Computed values

[r²SCAN + T-matrix and Boltzmann transport] 4H-silicon carbide, vacancy on the Si sublattice, 4H, hexagonal silicon site, +2 charge state, defect density 1e20 cm⁻³, electron-phonon scattering neglected, relaxation time approximation at 300 K (remark: this method missed its lab check on dopants that give free carriers; the defect's scattering is probably a little low; the change in the bonds probably reaches beyond the atoms calculated; a lower structure may have been missed; this charge state may not be the stable one; sensitive to a small gap between the defect's levels): frequency below which phonons contribute 50% of κL = 2.4 THz, phonon mean free path at 50% cumulative thermal conductivity = 1700 nm